Calculated properties

1. monoclinic HfO2 [P21/c], Ca on Hf's site next to a vacancy of O, on the O site with 3 Hf neighbours at a mean 2.08 Å, net spin 1 μB at charge -1 and 0 μB at charge -2, in a metastable form at charge -2: DD-r²SCAN (remark: the host also self-traps holes; such values missed their lab check) 0 K emission peak width (FWHM) for capture of a VBM hole by the -2 charge state 0.49 eV
2. 3C-silicon carbide, substitutional gold on the silicon site (Au$_{\mathrm{Si}}$), total magnetic moment 2 μB for q = -1 and 1 μB for q = -2: DFT-HSE06 (remark: the spin is unsure; such values missed their lab check) 0 K emission peak width (FWHM) for capture of a VBM hole by the -2 charge state 0.29 eV